Cd6S4SeTe (P3m1) was studied in SevenNet-0 (machine-learned potential), where its lowest q = 0 optical phonon frequency ν_opt (minus sign if imaginary) equals 20.03 1/cm. Within DFT (PBEsol), MnPt2Fe (Pmmm) (remark: not the ground state) is found to have a cell volume per atom of 13.8 Å^3/atom.